Computed values

r²SCAN predicts that the neutral H interstitial in In₂NAs in #160 (28-atom supercell, -2% in-plane biaxial strain, (0001)-oriented in the ordered crystal's frame, pure-element reservoirs) has a defect formation energy of -0.1 eV.
PET-OMat-S (machine-learned potential) predicts that the neutral In self-interstitial in In₄GaP₅ in #8 (relative to the pure elements, supercell of 30 atoms) has a defect formation energy of 2.7 eV.
r²SCAN+D3(BJ) predicts that a neutral Se antisite on the Sn site (site 1 of 2) in SnSSe in #156 (relative to the pure elements, supercell of 24 atoms) (remark: doubtful: it includes the strain energy of another functional's geometry) has a defect formation energy of 2.3 eV.
r²SCAN gives a neutral B interstitial in hcp Ag in P63/mmc (under -0.75% of biaxial strain in the (0001) plane, 36-atom cell, from the pure elements) (remark: doubtful: it includes the strain energy of another functional's geometry) a defect formation energy of 2.2 eV.
GGA-PBEsol gives a neutral Ti vacancy in Ti3Sn in Pm-3m (32-atom cell, Sn-rich) a defect formation energy of 1.2 eV.
GGA-PBE predicts that the neutral C self-interstitial in Ti₄CN₃ in #123 (relative to the pure elements, supercell of 32 atoms) has a defect formation energy of 5.4 eV.
GGA-PBEsol predicts that the neutral H interstitial in rock-salt indium(III) nitride in #225 (supercell of 32 atoms, under indium-rich conditions) has a defect formation energy of 1.0 eV.
GGA-PBEsol predicts that a neutral vacant Sb site in In₃PAsSb in #156 (relative to the pure elements, supercell of 24 atoms) (remark: doubtful) has a defect formation energy of 1.7 eV.
PET-OMat-S (machine-learned potential) gives a neutral N antisite on the C site in ZrNb₂CN₂ in #139 (relative to the pure elements, supercell of 30 atoms) a defect formation energy of -1.3 eV.
vdW-DF2 predicts that a neutral vacant As site (site 1 of 2) in Ga₅P₂As₃ in #119 (relative to the pure elements, supercell of 30 atoms) (remark: doubtful: it includes the strain energy of another functional's geometry) has a defect formation energy of 2.2 eV.
PET-OMat-S (machine-learned potential) predicts that a neutral vacant N site (next to 4 Ga) in InGa₄N₅ in #82 (relative to the pure elements, supercell of 30 atoms) has a defect formation energy of 2.7 eV.
LDA predicts that a neutral Cd antisite on the Hg site (site 1 of 4) in CdHg₃Te₄ in #25 (relative to the pure elements, supercell of 32 atoms) (remark: doubtful: it includes the strain energy of another functional's geometry) has a defect formation energy of -0.4 eV.
PBE+D3(BJ) gives a neutral vacant Ta site in Ta₂PdS₆ in #12 (relative to the pure elements, supercell of 27 atoms) a defect formation energy of 6.6 eV.
r²SCAN+D4 gives a neutral vacant Te site (site 1 of 3) in ZnCd₅Te₆ in #157 (relative to the pure elements, supercell of 36 atoms) (remark: doubtful: it includes the strain energy of another functional's geometry) a defect formation energy of 2.7 eV.
SevenNet-0+D3(BJ) (machine-learned potential) predicts that the neutral H interstitial in HfSnGe₂O₈ in #35 (relative to the pure elements, supercell of 24 atoms) has a defect formation energy of 0.4 eV.
r²SCAN predicts that a neutral Se antisite on the S site in Cd₄SSe₃ in #8 (relative to the pure elements, supercell of 32 atoms) (remark: doubtful: it includes the strain energy of another functional's geometry) has a defect formation energy of 0.2 eV.
GGA-PBEsol gives a neutral O interstitial in rutile SnO2 in P42/mnm (24-atom cell, Sn-rich) a defect formation energy of 4.9 eV.
GGA-PBEsol predicts that a neutral vacant Hf site in HfTiGa₄ in #119 (relative to the pure elements, supercell of 24 atoms) has a defect formation energy of 2.2 eV.
rev-vdW-DF2 predicts that the neutral H self-interstitial in H₂MnO₂ in #12 (relative to the pure elements, supercell of 30 atoms) has a defect formation energy of 2.2 eV.
PET-OMat-S (machine-learned potential) gives a neutral vacant Ge site (site 5 of 6) in Ge₆Si in #12 (supercell of 42 atoms, under silicon-rich conditions) a defect formation energy of 2.4 eV.
GGA-PBE gives a neutral vacant Ga site in Ga₂TiO₅ in #15 (relative to the pure elements, supercell of 32 atoms) a defect formation energy of 8.1 eV.
GGA-PBE gives a neutral Sc antisite on the Al site (site 1 of 2) in ScInAl₂N₄ in #10 (relative to the pure elements, supercell of 32 atoms) a defect formation energy of -1.3 eV.
GGA-PBEsol gives a neutral Al antisite on the Co site in CoRuAl₂ in #225 (relative to the pure elements, supercell of 32 atoms) a defect formation energy of 0.7 eV.
GGA-PBE predicts that a neutral Bi vacancy in a sheet of Bi2Te3 (35-atom cell, Bi-rich) (remark: doubtful: it includes the strain energy of another functional's geometry) has a defect formation energy of 2.8 eV.